PtSi [F-43m], at p = 12 GPa by DFT-PBEsol => D(E) averaged from about 0.2 eV below to about 0.2 eV above E_F 0.386 states/eV per atom, Fermi-surface average of v_F 9.768 10⁵ m/s, ΔH relative to Pnma 688.8 meV atom⁻¹
TiScLa2O6 [Pm] by WC (remark: doubtful: it includes the strain energy of another functional's geometry) => ΔH_f -3.45 eV per atom
Li2ScTa [Pmm2] by DFT (LDA) (remark: doubtful: the average over energy may be far from the value at the Fermi level itself, and can even change the other way) => D(E) averaged from about 0.2 eV below to about 0.2 eV above E_F 0.745 states/eV per atom
Pd2Pt2GeSi3 [Pm] by DFT-PBEsol => volume 15.1 Å³/atom
BiInSe3, sheet, +3% biaxial strain in its plane by DFT-HSE06 (remark: doubtful) => ionisation energy 6.36 eV
GeBiSb3Te7 [P3m1], -0.8% uniaxial strain along [1-100] by rev-vdW-DF2 => total energy per atom referenced to zero strain 0.415 meV atom⁻¹, uniaxial stress σ (positive in tension) -0.460 GPa
VTi2TaO8 [Cm] by DFT-PBEsol => computed band gap E_g 0.00 eV
orthorhombic MgSiN2 [Pna21], +3% biaxial strain in the (010) plane, other dimensions held by DFT-PBEsol => average nearest-neighbor distance 1.855 Å, shortest center-to-vertex distance in the Mg coordination polyhedron 2.114 Å, maximum first-shell Mg–neighbour separation r_max 2.186 Å